Computed values

Crystal; Case; Theory; Remark; Result; experiment
PtSn2 on AlSb(001); -; r²SCAN; -; interface energy 0.21 J/m²; -
cubic InAs (110) on cubic GaSb (110); -; r2SCAN+rVV10; this method missed its lab check; conduction offset (film less substrate) -0.86 eV; the interface of InAs with GaSb: conduction band offset = 0.88 eV (GaSb's edge is the higher, 300 K)
Nb3La on amorphous Al2O3; -; r²SCAN; "a learned potential made the glass; this method failed a lab check: effective work function on HfO₂"; effective work function 3.416 eV; -
CdxZn1−xO (x = 0.125)/MgxZn1−xO (x = 0.0625) heterojunction, coherently strained to (0001)-oriented Cd0.125Zn0.875O; -; HSE06 with spin–orbit coupling; -; "electron barrier from the first layer into the second 0.357 eV; calculated first layer's gap 2.140 eV; calculated second layer's gap 2.611 eV"; -
As_Ge substitutional impurity at the NiGe(212)∥Ge(001) interface; 0.78×10¹⁴ per cm²; r²SCAN; "the Fermi level reaches a band edge; an idealized interface; this method failed its lab check"; shift of the electron barrier (doped less clean) -0.05 eV; -
6H SiC (0001)B on orthorhombic RuAs2 (010); -; r2SCAN+rVV10; -; "work of separation 3.07 J/m²; shortest distance across 1.90 Å; interface dipole 0.84 eV"; -
Al(111) on K-ended KMgF3(001) (cubic perovskite structure); -; r2SCAN+rVV10 with HSE06 band edges; the interface didn't stay intact; electron barrier 2.87 eV; -
cubic InAs (100) on orthorhombic perovskite BaTiO3 (100); -; r2SCAN+rVV10; -; "work of separation 0.74 J/m²; shortest distance across 2.24 Å; interface dipole 0.54 eV"; -